Calculated properties

HSE06 run on AgMg₂Pt₉ (#123), Cu_Mg, 1 of 4 replaced finished: near-Fermi-level density of states (DOS, window half-width ≈ 0.4 eV) = 0.607 states/eV per atom
LDA run on AlAu₂Ca (#166) finished: near-Fermi-level density of states (DOS, window half-width ≈ 0.4 eV) = 0.452 states/eV per atom
BEEF-vdW run on S₈SnTaV₂ (#10) finished: near-Fermi-level density of states (DOS, window half-width ≈ 0.4 eV) = 0.528 states/eV per atom, electron spin polarization in an energy window around E_F = 69.66 %, maximum local spin moment = 1.543 μ_B
LDA run on CaGa₂In₂ (#139), neutral Caᵢ, supercell of 25 atoms finished: near-Fermi-level density of states (DOS, window half-width ≈ 0.4 eV) = 0.406 states/eV per atom
PBEsol run on RhCo4Al5 (P4/mmm), Cu substituting for Rh, 1 in 4 finished: near-Fermi-level density of states (DOS, window half-width ≈ 0.4 eV) = 0.494 states/eV per atom
r²SCAN+SOC run on Au₃CuNi₂Sn₆ (#164), neutral V_Sn (site 1 of 3), supercell of 36 atoms finished: near-Fermi-level density of states (DOS, window half-width ≈ 0.4 eV) = 0.404 states/eV per atom
HSE06 run on LiLaSn2 (Cmcm), Lu substituting for La, 25% Lu (remark: doubtful: the cells may differ in a second way, such as a distortion that only some of them made, so their differences needn't come from the stated change) finished: near-Fermi-level density of states (DOS, window half-width ≈ 0.4 eV) = 0.214 states/eV per atom
HSE12s run on HfCoAl2 (P4/mmm), Ti substituting for Hf, 1 in 8 finished: near-Fermi-level density of states (DOS, window half-width ≈ 0.4 eV) = 0.346 states/eV per atom, electron spin polarization in an energy window around E_F = -14.21 %, maximum local spin moment = 1.875 μ_B
HSE06 run on PbTe₃ (#129) finished: near-Fermi-level density of states (DOS, window half-width ≈ 0.4 eV) = 0.416 states/eV per atom
PBEsol run on Ir₉ScTi₂ (#123), Ag_Ir (site 1 of 4), x_Ag = 5.56% finished: near-Fermi-level density of states (DOS, window half-width ≈ 0.4 eV) = 0.799 states/eV per atom
r2SCAN run on S₂Se₂VW (#156), neutral Vac_Se (site 2 of 4), supercell of 36 atoms finished: near-Fermi-level density of states (DOS, window half-width ≈ 0.4 eV) = 0.190 states/eV per atom, electron spin polarization in an energy window around E_F = -33.75 %, net magnetic moment of the simulation cell (spin only) = 5.859 μ_B, maximum local spin moment = 1.002 μ_B
r²SCAN+SOC run on 1T-PtSe2 (P-3m1), Ta substituting for Pt, 1 in 18 finished: near-Fermi-level density of states (DOS, window half-width ≈ 0.4 eV) = 0.262 states/eV per atom
WC run on Co₂GaTa (#225) finished: near-Fermi-level density of states (DOS, window half-width ≈ 0.4 eV) = 0.514 states/eV per atom, electron spin polarization in an energy window around E_F = -0.22 %, maximum local spin moment = 0.957 μ_B, MAE (positive for easy axis) = 0.000 meV atom⁻¹, MCA energy density (+ easy axis, − easy plane) = 0.000 MJ/m³, orbital moment of the most magnetic element = 0.057 μ_B
HISS run on Ag₂Al₉Ti (#123) finished: near-Fermi-level density of states (DOS, window half-width ≈ 0.4 eV) = 0.325 states/eV per atom
PBEsol run on AuZr₃ (#123) finished: near-Fermi-level density of states (DOS, window half-width ≈ 0.4 eV) = 0.809 states/eV per atom
r2SCAN run on Ge₃Si₁₀Sn (#160), neutral Sn_Si (site 9 of 10), supercell of 42 atoms finished: near-Fermi-level density of states (DOS, window half-width ≈ 0.4 eV) = 0.072 states/eV per atom
AM05 run on Rh2CoAl4 (P4/mmm) finished: near-Fermi-level density of states (DOS, window half-width ≈ 0.4 eV) = 0.469 states/eV per atom
HSE06 run on C40 Si₂Ta (#181) finished: near-Fermi-level density of states (DOS, window half-width ≈ 0.4 eV) = 0.250 states/eV per atom
PBEsol run on MoO₅V (#85) (remark: doubtful: the average over energy may be far from the value at the Fermi level itself, and can even change the other way) finished: near-Fermi-level density of states (DOS, window half-width ≈ 0.4 eV) = 0.291 states/eV per atom
r²SCAN+SOC run on In4HgSeTe2 (P2/m) finished: near-Fermi-level density of states (DOS, window half-width ≈ 0.4 eV) = 0.350 states/eV per atom
EV93 run on Co₄CuFeSe₈ (#119) (remark: not the ground state) finished: near-Fermi-level density of states (DOS, window half-width ≈ 0.4 eV) = 0.497 states/eV per atom, electron spin polarization in an energy window around E_F = -14.67 %, maximum local spin moment = 2.884 μ_B
mTASK run on Bi₂Pd₄Sr (#140), Au_Pd, x_Au = 6.25% finished: near-Fermi-level density of states (DOS, window half-width ≈ 0.4 eV) = 0.434 states/eV per atom
r²SCAN+rVV10 run on AlCoTa₄ (#124) finished: near-Fermi-level density of states (DOS, window half-width ≈ 0.4 eV) = 0.778 states/eV per atom
r²SCAN+D3(BJ)+SOC run on Ga₄InIrY (#123), neutral In_Ga, supercell of 28 atoms finished: near-Fermi-level density of states (DOS, window half-width ≈ 0.4 eV) = 0.279 states/eV per atom
PBEsol run on Ca₂GaGe₄Zn₃ (#21), Bi_Ge (site 1 of 3), 1 of 12 replaced finished: near-Fermi-level density of states (DOS, window half-width ≈ 0.4 eV) = 0.238 states/eV per atom
HSE06 run on IrRh3Cu3 (P63/m), neutral Rh vacancy, 28-atom cell finished: near-Fermi-level density of states (DOS, window half-width ≈ 0.4 eV) = 0.689 states/eV per atom
r²SCAN+D3(BJ) run on Ta2Sn3Se10 (P-3m1), neutral Li interstitial, 45-atom cell finished: near-Fermi-level density of states (DOS, window half-width ≈ 0.4 eV) = 0.340 states/eV per atom
GFN1-xTB (tight binding) run on corundum-type O₃Ti₂, H_O, x_H = 4.17% finished: near-Fermi-level density of states (DOS, window half-width ≈ 0.4 eV) = 1.624 states/eV per atom
PBEsol run on Au₄Ba₂MgSi₃ (#115), neutral V_Si (4-fold site), supercell of 40 atoms finished: near-Fermi-level density of states (DOS, window half-width ≈ 0.4 eV) = 0.457 states/eV per atom
WC run on B₆NbSc₂ (#191), C_B, x_C = 16.7% (remark: doubtful: the average over energy may be far from the value at the Fermi level itself, and can even change the other way) finished: near-Fermi-level density of states (DOS, window half-width ≈ 0.4 eV) = 0.137 states/eV per atom
optB88-vdW run on B2 AlRh, Sb_Al, 1 of 16 replaced finished: near-Fermi-level density of states (DOS, window half-width ≈ 0.4 eV) = 0.478 states/eV per atom
AM05 run on α-Sn, Br_Sn, 1 of 32 replaced finished: near-Fermi-level density of states (DOS, window half-width ≈ 0.4 eV) = 0.181 states/eV per atom